Simulation summary

At the r2SCAN+rVV10 level, hafnium monoboride (HfB) (Cmcm) shows a ΔH_f of -0.80 eV per atom. In the lab, HfB (phase not stated) shows a formation enthalpy of -47 kcal/mol (298 K).
At the r2SCAN level, ScRu2Si2 (Pbcm) shows a ΔH_f of -0.86 eV per atom.